DFT results

1. pristine (001) facet of C54-type TiSi₂, surface Ti atom (bonded to 6 Si, and to F and N of the adsorbate; 0.1 Å above the adsorbate-free surface's top heavy atom) beside reacted NF3 (split into N (on Si and Ti), F (on Si) and 2 × F (on Ti)), adsorbate coverage of 0.64 per nm²: r2SCAN ΔSCF on r2SCAN+rVV10 geometries (remark: its lab check passed, but had no case like this; the thin slab distorts; the surface is metastable, as it has a lower form; other products may be lower) XPS chemical shift of Ti 2p3/2 from the substrate component 1.30 eV, initial-state component of the Ti 2p3/2 binding energy shift with respect to the substrate line 1.57 eV, final-state relaxation term in BE(Ti 2p3/2) − BE(substrate Ti 2p3/2) -0.27 eV
2. clean TiN(100) slab, surface Ti atom (bonded to 5 N, and to O of the adsorbate; 0.2 Å above the adsorbate-free surface's top heavy atom) beside intact adsorbed acetone, adsorbate coverage of 0.86 per nm²: RPBE ΔSCF on r2SCAN+rVV10 geometries (remark: its lab check passed, but had no case like this) XPS chemical shift of Ti 2p3/2 from the substrate component 0.68 eV
3. clean (101) face of TiO₂ in the anatase structure, surface Ti atom (bonded to 5 O, and to Cl of the adsorbate; 0.4 Å below the adsorbate-free surface's top heavy atom) beside reacted SiMe3Cl (split into C3H9Si (on O) and Cl (on Ti)), adsorbate coverage of 0.86 per nm²: PBEsol ΔSCF on r2SCAN+rVV10 geometries (remark: its lab check passed, but had no case like this; other products may be lower; less sure for a transition metal in a compound) XPS chemical shift of Ti 2p3/2 from the substrate component -0.06 eV
4. adsorbate-free CoSi₂(111) cut to expose an intact Si-Co-Si sandwich layer, Ti atom (in Cl3Ti; bonded to 3 Cl, and to 4 Si and 3 Co of the surface) of reacted TiCl4 (split into Cl3Ti (on Co and Si) and Cl (on Co and Si)), adsorbate coverage of 0.91 per nm²: PBEsol ΔSCF on r2SCAN+rVV10 geometries (remark: not checked against measurements; other products may be lower; less sure for a transition metal in a compound) XPS chemical shift of Ti 2p3/2 vs. Ti bonded to 4 Cl in TiCl₄(g) (adsorbate-free surface work function added) -4.61 eV
5. gaseous tetraisopropoxotitanium (Ti(OiPr)4), Ti atom (bonded to 4 O), single molecule in vacuum: r2SCAN ΔSCF on r2SCAN+rVV10 geometries (remark: less sure for a transition metal in a compound) XPS chemical shift of Ti 2p3/2 vs. Ti bonded to 4 Cl in TiCl₄(g) -2.66 eV, initial-state part of BE(Ti 2p3/2) − BE(2p3/2 of Ti bonded to 4 Cl in TiCl₄ gas) -2.70 eV, Ti 2p3/2 core-level shift minus its initial-state part, relative to Ti bonded to 4 Cl in gas-phase TiCl₄ 0.04 eV
6. pristine (001) facet of m-HfO₂, Ti atom (in Cl3Ti; bonded to 3 Cl, and to 2 O of the surface) of reacted TiCl4 (split into Cl3Ti (on Hf and O) and Cl (on Hf)), adsorbate coverage of 0.95 per nm²: r2SCAN ΔSCF on r2SCAN+rVV10 geometries (remark: not checked against measurements; the surface is metastable, as it has a lower form; other products may be lower; less sure, as electrons probably drifted into a level that the hole pulls down; less sure for a transition metal in a compound) XPS chemical shift of Ti 2p3/2 vs. Ti bonded to 4 Cl in TiCl₄(g) -1.63 eV, Ti 2p3/2 core-level shift minus its initial-state part, relative to Ti bonded to 4 Cl in gas-phase TiCl₄ -1.22 eV
7. bare (111)-oriented copper surface, Ti atom (bonded to 4 Br, and to 3 Cu of the surface) of intact adsorbed TiBr4, adsorbate coverage of 1.14 per nm²: PBEsol ΔSCF on r2SCAN+rVV10 geometries (remark: not checked against measurements; less sure for a transition metal in a compound) XPS chemical shift of Ti 2p3/2 vs. Ti bonded to 4 Br in TiBr₄(g) (adsorbate-free surface work function added) -4.04 eV
8. bare tetragonal SrTiO3(001), TiO2-ended, surface Ti atom (bonded to 5 O; 0.1 Å below the surface's top heavy atom; one of 8 alike): r2SCAN ΔSCF on r2SCAN+rVV10 geometries (remark: its lab check passed, but had no case like this; the real surface's full reconstruction is left out; less sure for a transition metal in a compound) XPS chemical shift of Ti 2p3/2 from the substrate component -0.26 eV, initial-state component of the Ti 2p3/2 binding energy shift with respect to the substrate line -0.37 eV, final-state relaxation term in BE(Ti 2p3/2) − BE(substrate Ti 2p3/2) 0.11 eV
9. bare Mo(110), Ti atom (in Cl2Ti; bonded to 2 Cl, and to 4 Mo of the surface) of the adsorbed product of the step TiCl3* → TiCl2* + Cl* (earlier: TiCl4 dissociates at its bond to Cl), coverage 0.89 per nm²: PBEsol ΔSCF on r2SCAN+rVV10 geometries (remark: not checked against measurements; the product may have lower forms; less sure for a transition metal in a compound) XPS chemical shift of Ti 2p3/2 vs. Ti bonded to 4 Cl in TiCl₄(g) (adsorbate-free surface work function added) -5.94 eV
10. SiO₂(101) (α-cristobalite, single SiOH: 4.9 nm⁻²), Ti atom (in Cl3H2HfO3Ti; bonded to 2 O and 3 Cl) of the adsorbed product of the step Hf-O-H* + TiCl4 → Hf-O-TiCl3* + HCl (earlier: HfCl4 binds at O-H and loses Cl as HCl, then H2O replaces the grafted group's Cl with OH, releasing HCl (three times)), adsorbate coverage of 0.61 per nm²: HSE06 ΔSCF on r2SCAN+rVV10 geometries (remark: not checked against measurements; the product may have lower forms; less sure for a transition metal in a compound) XPS chemical shift of Ti 2p3/2 vs. Ti bonded to 4 Cl in TiCl₄(g) -0.96 eV
11. gaseous (cyclopentadienyl)trimethoxotitanium (TiCp(OMe)3), Ti atom (bonded to 3 O and 5 C), isolated molecule: RPBE ΔSCF on r2SCAN+rVV10 geometries (remark: less sure for a transition metal in a compound) XPS chemical shift of Ti 2p3/2 vs. Ti bonded to 4 Cl in TiCl₄(g) -2.70 eV
12. bare RuAl(110), Ti atom (in I3Ti; bonded to 3 I, and to 2 Ru and 2 Al of the surface) of reacted TiI4 (split into I3Ti (on Al and Ru) and I (on Al and Ru)), coverage 1.00 per nm²: RPBE ΔSCF on r2SCAN+rVV10 geometries (remark: not checked against measurements; other products may be lower; less sure for a transition metal in a compound) core-level Ti 2p3/2 binding-energy shift (relative to Ti bonded to 4 I in gaseous titanium tetraiodide, after adding the adsorbate-free surface's work function) -3.69 eV
13. clean NiAl(110) slab, Ti atom (bonded to 4 I, and to Ni of the surface) of intact adsorbed TiI4, adsorbate coverage of 1.08 per nm²: RPBE ΔSCF on r2SCAN+rVV10 geometries (remark: not checked against measurements; at best metastable, as a reacted form is lower; less sure for a transition metal in a compound) core-level Ti 2p3/2 binding-energy shift (relative to Ti bonded to 4 I in gaseous titanium tetraiodide, after adding the adsorbate-free surface's work function) -3.55 eV